compound & space group & case & theory & result \\
\hline
MgZn2O3 & Cc & - & PBEsol & volume 11.8 Å³ per atom \\
Ti3Se2 & I4/mmm & Cl-for-Se substitution, 1 of 10 replaced & rVV10 & electronic density of states near the Fermi level (within about 0.4 eV) 0.666 states/eV per atom \\